Simulation summary

[G0W0 from HSE06 (with r2SCAN's spin-orbit coupling added)] Ca4Bi2O (I4/mmm), start: HSE06: minimum direct G0W0 band gap with spin-orbit coupling (HSE06 starting point) = 1.78 eV, minimum direct gap minus fundamental gap (G0W0 on HSE06, with spin-orbit coupling) = 0.26 eV